Simulation summary

* Lu2S2Te (space group Immm): rev-vdW-DF2 energy of formation -1.93 eV per atom